Formula	Space group	Case	Functional	Remark	Result
Nb3VS8	P-6m2	-	rVV10	without LO-TO splitting	ω_max(Γ) 388 cm^-1
Cl₆NO₂V	Cmmm	-	rev-vdW-DF2	-	ΔH_f -0.7 eV/atom
Au₄Bi₄Ca	I4/m	-	LDA	-	mean density of states in a window of roughly ±0.2 eV centred on E_F 0.395 states/eV per atom
Au₅Nb	Cmmm	-	MS0	-	calculated band-gap energy 0.0 eV
Cr₂MoTi₂W	C2/m	-	MACE-MPA-0 (machine-learned potential)	-	lowest zone-centre optic mode frequency (negative when imaginary) 119.5 cm^-1
HgMg₃STe₃	R3m	-	PBEsol	-	ΔH_f -0.7 eV/atom
Ta2Nb3Ti2	R-3m	on the lattice of Ta2W3Ti2	HISS	-	calculated band-gap energy 0.0 eV
PbHg2ZnTe4	P-4m2	-	PET-MAD-S 1.6+D3(BJ) (machine-learned potential)	without LO-TO splitting	ω_max(Γ) 174 cm^-1